Q: What does TASK on r²SCAN+rVV10 geometries give for the short-circuited Mo(110)/Pca2_1-ZrO2(001)/Mo(110) heterostructure (8 cation planes thick, bcc Mo strained to fit the film, abrupt single-domain model, polarization counted from cubic fluorite, with 1/2 O removed for each outermost cation at its top interface) (remark: not checked against measurements)?
A: The difference in average electron barrier height of the two interfaces (polarization up minus down) is -0.19 eV.

Q: What does TASK on r²SCAN+rVV10 geometries give for the short-circuited Mo(110)/Pca2_1-Hf0.5Zr0.5O2(001)/Mo(110) heterostructure (8 cation monolayers, chemically ordered alloy, epitaxially strained bcc Mo, ideal abrupt monodomain, nonpolar reference cubic fluorite, Ta substituted for the electrode metal in the plane next to the film at the top interface) (remark: not checked against measurements)?
A: The difference in average electron barrier height of the two interfaces (polarization up minus down) is -0.01 eV.

Task: estimate the PBEsol on r²SCAN+rVV10 geometries result for the short-circuited Mo(110)/Pca2_1-HfO2(001)/Mo(110) heterostructure (8 cation planes thick, bcc Mo strained to fit the film, abrupt single-domain model, polarization counted from cubic fluorite, with 1 O removed for each outermost cation at its top interface) (remark: not checked against measurements).
Answer: difference in average electron barrier height of the two interfaces (polarization up minus down) -0.75 eV

Task: estimate the LDA on r²SCAN+rVV10 geometries result for a zero-bias junction of FE HfO2(001) (Pca2_1) with Ti-terminated TiN(111) on both sides (8 cation planes thick, rock-salt TiN strained to fit the film, abrupt single-domain model, polarization counted from cubic fluorite, with 1/2 O removed and 1/2 F added for each outermost cation at its top interface) (remark: not checked against measurements).
Answer: difference in average electron barrier height of the two interfaces (polarization up minus down) -0.24 eV and up-polarity energy with respect to down polarity -0.23 J m-2